With HSE06 on r²SCAN geometries, we obtain for Ge substituting for Si at the C core of a 90° Shockley partial in SiC (carborundum) in F-43m (Burgers vector 1/6⟨112⟩, line along ⟨110⟩, glide plane (111), core structure: glide set, with the double-period reconstruction, one defect per 12.3 Å of line) (remark: not checked against measurements) a lowest-formation-energy charge state in the dislocation core, E_F at midgap of 0.00 e and a lowest-formation-energy charge state in the bulk crystal, E_F at midgap of 0.00 e.
Calculations on Al on Cd's site at the Cd core of the Frank partial of interstitial type in CdTe (cadmium(II) telluride) in F-43m ((111) stacking fault bounded by a 1/3⟨111⟩ partial running along ⟨110⟩, minimum-energy core found, linear defect density 1 per 18.5 Å) with HSE06 on r²SCAN geometries (remark: not checked against measurements) yield a stable q (core site, E_F 65% of the way from VBM to CBM) of 1 e and a thermodynamically stable defect charge state in bulk, E_F at 65% of the band gap above the VBM of 1 e.
With r2SCAN, we obtain for an extra Sb atom in amorphous SiBCN with 8% H (Fermi level at mid-gap) (remark: not checked against measurements; the glass is a bond-switching model; the guest binds to a flaw of the glass in some cells; an electronic state is unsure) a thermodynamically stable charge state of 0.00 e.